We ran DFT (r2SCAN) on Mo on Al's site in luzonite Ga3AlAs4 in P-43m (an ordered alloy) (remark: this charge state isn't settled) and found that its Bader charge of the Mo atom in charge state 0 is 0.83 e.